First-principles data

Q: What does r²SCAN give for the (110) surface of Sc2PdCu (space group P4/mmm) (9.2 Å film)?
A: The average nearest-neighbour interatomic distance is 2.668 Å, the film thickness (nucleus to nucleus) is 7.024 Å and the shortest interatomic distance d_min is 2.632 Å.

Q: What does HSE give for Co2Ni3Pd (space group C2/m, #12)?
A: The net magnetic moment μ is 1.12 Bohr magnetons per atom.

Q: What does GGA-PBEsol give for the point defect N_O in defect antifluorite CoLi6O4 (substituted fraction x = 1/16)?
A: The calculated gap between the highest occupied and lowest unoccupied levels is 0.042 eV.

Q: What does PET-MAD-S 1.6 (machine-learned potential) give for AlIrMgZr (space group F-43m, #216)?
A: The Voigt–Reuss–Hill shear modulus is 59.35 GPa, the VRH-averaged elastic modulus E is 155.0 GPa, the elastic modulus C11 is 177.9 GPa, the elastic modulus C12 is 110.1 GPa, the elastic modulus C44 is 86.31 GPa and the isotropic Poisson ratio (VRH) is 0.305.

Task: estimate the GGA-PBEsol result for the (010) facet of Cd3HgO4 (space group Pmn2_1, #31) (d_slab = 12.7 Å).
Answer: E_surf 0.65 J/m²

Q: What does optPBE-vdW give for a neutral Ba vacancy (10-fold site) in Ba3VO5 (space group I4/mcm) (36-atom cell, from the pure elements) (remark: doubtful: it includes the strain energy of another functional's geometry)?
A: The defect formation energy is 2.42 eV.

Task: estimate the PET-OMat-S (machine-learned potential) result for a neutral Zr vacancy (site 4 of 4) in HfZr4Se7Te3 (space group P3m1) (45-atom cell, from the pure elements) (remark: doubtful: it includes the strain energy of another functional's geometry).
Answer: defect formation energy 6.88 eV

Q: What does HSE give for the (010) facet of LaOSe2V (space group C2/m, #12) (d_slab = 7.8 Å)?
A: The calculated band gap is 1.18 eV.

Q: What does BEEF-vdW give for the (010) facet of Cd2IP3 (space group C2/c, #15) (d_slab = 9.3 Å)?
A: The VBM depth below vacuum is 4.72 eV.

Q: What does PET-OMAD-S (machine-learned potential) give for Al2AsBNP (space group Cm, #8)?
A: The Al2BNP2–Al2BNAs2 mixing energy (Cm endmembers as reference) is -6.582 meV per atom.

Q: What does r²SCAN give for Hf4IrZn3 (space group Pmmm, #47)?
A: The D(E) averaged from about 0.4 eV below to about 0.4 eV above E_F is 0.499 states/eV per atom.

Task: estimate the r²SCAN result for the (001) facet of BiGdO4 (space group P2_1/c, #14) (d_slab = 3.9 Å).
Answer: net magnetic moment μ 1.17 Bohr magnetons per atom

Task: estimate the HSE result for Ga6InP7 (space group P1, #1).
Answer: calculated largest energy gap near the Fermi level 2.292 eV and calculated gap between the highest occupied and lowest unoccupied levels 2.292 eV

Q: What does rVV10 give for HgPH3 (space group P21/m)?
A: The calculated band gap is 2.01 eV.

Task: estimate the r²SCAN result for the point defect Hg_Cd in Ag2CdSe3SiTe (space group Cm, #8) (substituted fraction x = 1/4).
Answer: a-axis length 8.509 Å, b 8.340 Å, lattice constant c 7.378 Å, average distance from the impurity site to the 4 nearest atoms 2.761 Å and volume change per atom 0.080 %

Q: What does TM give for Te substituting for Se (site 3 of 7) in Cd5Zn2Se7 (space group R3m) (1 in 21) (remark: doubtful: it includes the strain energy of another functional's geometry)?
A: The substitutional energy is 0.31 eV.

Task: estimate the HISS result for the point defect Sn_Ti (site 2 of 2) in MnSe8Ti4 (space group R-3m, #166) (substituted fraction x = 1/16) (remark: doubtful).
Answer: total spin moment m_s of the cell 28 μ_B

Task: estimate the GGA-PBEsol result for the neutral point defect V_Co (next to 6 Co, 2 Fe, 2 Mn and 2 Pt) in Co3Fe3MnPt (space group P4mm, #99) (32-site supercell, all Δμ = 0 relative to the elemental phases) (remark: not the ground state).
Answer: defect formation energy 1.84 eV

Task: estimate the r²SCAN result for a (001) film of Au2Ni (with a thickness of about 13 Å) (remark: doubtful).
Answer: WF 4.89 eV

Q: What does HSE give for the (10-10) facet of Ag3Cu (space group R-3m, #166) (d_slab = 8.1 Å)?
A: The D(E) averaged from about 0.2 eV below to about 0.2 eV above E_F is 0.230 states/eV per atom.

Task: estimate the MS1 result for the neutral point defect V_Sn (6-fold site) in Pt3Sn4 (space group R-3m, #166) (supercell size: 28 atoms, chemical potential limit: Sn-rich) (remark: doubtful: it includes the strain energy of another functional's geometry).
Answer: defect formation energy 2.67 eV

Task: estimate the GGA-PBEsol result for the point defect Zr_Ta in rock-salt CTa (space group Fm-3m, #225) (substituted fraction x = 1/27).
Answer: substitutional energy -0.70 eV

Task: estimate the HSE result for the point defect Ni_Au in AuGa (space group Pnma, #62) (substituted fraction x = 1/16).
Answer: D(E) averaged from about 0.4 eV below to about 0.4 eV above E_F 0.217 states/eV per atom

Task: estimate the GGA-PBEsol result for Fe3Mn (space group I4/mmm, #139) (remark: doubtful).
Answer: D(E) averaged from about 0.2 eV below to about 0.2 eV above E_F 0.966 states/eV per atom, mean magnitude of the group velocity on the Fermi surface 2.903 10⁵ m/s, degree of spin polarisation around E_F -32.90 %, Voigt–Reuss–Hill shear modulus 163.5 GPa, VRH-averaged elastic modulus E 397.0 GPa and elastic modulus C11 372.4 GPa

Q: What does rMS-RPBEl give for the neutral point defect V_Co in Al3Co2 (space group I4/mmm, #139) (supercell size: 25 atoms, chemical potential limit: Al-rich) (remark: doubtful: it includes the strain energy of another functional's geometry)?
A: The defect formation energy is 0.05 eV.

Q: What does GW (G0W0 from r²SCAN) give for the neutral point defect V_Ga (site 2 of 3) in Ga3InN8Sc4 (space group P3m1, #156) (cell size N_atoms = 48) (remark: doubtful: the cells may differ in a second way, such as a distortion that only some of them made, so their differences needn't come from the stated change)?
A: The calculated largest energy gap near the Fermi level is 0.917 eV.

Q: What does SG4 give for the (0001) surface of Pd3Te2 (space group R32) (7.9 Å film)?
A: The D(E) averaged from about 0.2 eV below to about 0.2 eV above E_F is 0.937 states/eV per atom.

Task: estimate the r²SCAN result for AsPTa2 (space group Cm, #8).
Answer: average nearest-neighbor distance around Ta (CN = 6) 2.576 Å

Q: What does GGA-PBEsol give for Al2NbTa2 (space group P4/mbm, #127)?
A: The volume per atom is 16.7 Å^3/atom.

Q: What does GGA-PBEsol give for the neutral point defect V_Ba in BaO11Ti5 (space group P2_1/c, #14) (cell size N_atoms = 68)?
A: The highest spin magnetic moment among all atomic sites is 0.347 μ_B.

Task: estimate the HSE result for the neutral point defect V_H in HNZr (space group F-43m, #216) (cell size N_atoms = 48).
Answer: calculated largest energy gap near the Fermi level 2.494 eV and calculated gap between the highest occupied and lowest unoccupied levels 0.000 eV

Task: estimate the r²SCAN result for the (001) facet of Ir6Ti5Zn (space group Immm, #71) (d_slab = 12.3 Å).
Answer: average nearest-neighbour interatomic distance 2.606 Å, film thickness (nucleus to nucleus) 10.92 Å and shortest interatomic distance d_min 2.495 Å